| Formula | Space group | Case | Method | Remark | Result |
|---|---|---|---|---|---|
| tetragonal Pb3S2Se | I4/mmm | at 4 GPa | HSE06 | - | calculated band gap 0.54 eV |
| rhombohedral ordered Sc0.6Al0.4N | R-3m | (0001) biaxial strain, ε = +1% | CHGNet 0.3.0+D3(BJ) (machine-learned potential) | without LO-TO splitting | highest zone-center phonon 714 cm⁻¹ |